DFT results

Calculations on KWO2N [C2/c] with r2SCAN+rVV10 yield a net spin moment of 0.0 μB per atom. With r²SCAN, we obtain for NaSrCu2P2 [P-6m2] a net spin moment of 0.0 μB per atom. With r2SCAN+rVV10, we obtain for Na5O2Cl [I4/mcm] a net spin moment of 0.0 μB per atom. With r2SCANh, we obtain for Zn4Ge3Mo3O16 [Pmc21] a net spin moment of 0.0 μB per atom. Calculations on SrTiO3 [Ima2] with r²SCAN yield a net spin moment of 0.0 μB per atom. With r²SCAN, we obtain for TlBiS2 [P63/mmc] a net spin moment of 0.0 μB per atom. Calculations on RbZr2Pd2As3 [P-3m1] with r²SCAN yield a net spin moment of 0.0 μB per atom. With r²SCAN, we obtain for CsCu2S2 [I4/mmm] a net spin moment of 0.0 μB per atom. With r²SCAN, we obtain for PbCdS2 [R-3m] a net spin moment of 0.0 μB per atom. Calculations on Hf6OsTe2 [P-62m] with r²SCAN yield a net spin moment of 0.0 μB per atom. Calculations on B3 LiCl with r2SCAN+rVV10 yield a net spin moment of 0.0 μB per atom. With r2SCAN+rVV10, we obtain for PbSnF4 [Aem2] a net spin moment of 0.0 μB per atom. With r2SCAN+rVV10, we obtain for Sc2ZrReC4 [Immm] a net spin moment of 0.0 μB per atom. Calculations on LiPdCd2 [Fm-3m] with r²SCAN yield a net spin moment of 0.0 μB per atom. With r2SCAN+rVV10, we obtain for IrICl2 [C2/m] a net spin moment of 0.0 μB per atom. Calculations on CsTl2BiF6 [Pmmm] with HSE06 yield a net spin moment of 0.0 μB per atom. Calculations on Li5(O2)F3 [P-6m2] with r²SCAN yield a net spin moment of 0.0 μB per atom. Calculations on TaOBr3 [Immm] with HSE06+D3 yield a net spin moment of 0.0 μB per atom. Calculations on NaCa3SiSb [Pmc21] with r²SCAN yield a net spin moment of 0.0 μB per atom. Calculations on ZnInGaO4 [P2/m] with HSE06 yield a net spin moment of 0.0 μB per atom. Calculations on Li4SCl2 [R-3m] with r²SCAN yield a net spin moment of 0.0 μB per atom. Calculations on TiOF2 [P4/mmm] with optB86b-vdW yield a net spin moment of 0.0 μB per atom. With r²SCAN, we obtain for Rb2GaCrI6 [P-1] a net spin moment of 0.0 μB per atom. With r2SCAN+rVV10, we obtain for NiO2 [Pnnm] a net spin moment of 0.0 μB per atom. With r²SCAN, we obtain for MgAgAl [Amm2] a net spin moment of 0.0 μB per atom. Calculations on LaBiO3 [P21/c] with r²SCAN yield a net spin moment of 0.0 μB per atom. With PBEsol, we obtain for ThAl2 [P6/mmm] a net spin moment of 0.0 μB per atom. With r2SCAN+rVV10, we obtain for Hg3I [P-62m] a net spin moment of 0.0 μB per atom. With r²SCAN, we obtain for LaTaON2 [Pm] a net spin moment of 0.0 μB per atom. With rev-vdW-DF2, we obtain for Na3AgTe2 [Ibam] a net spin moment of 0.0 μB per atom. With r²SCAN, we obtain for YTe [P4/nmm] a net spin moment of 0.0 μB per atom. Calculations on Sr2Mg2Au [Immm] with PBEsol yield a net spin moment of 0.0 μB per atom.